DFT results

PBEsol predicts that NiCu5(100) surface [C2/m] (3.8 Å thin film) has a surface energy of 1.94 J/m2.
HSE06 gives the (100) surface of Ti4Mo [P21/m] (8.9 Å film) (remark: doubtful: it includes the strain energy of another functional's geometry) a surface energy of 2.25 J/m2.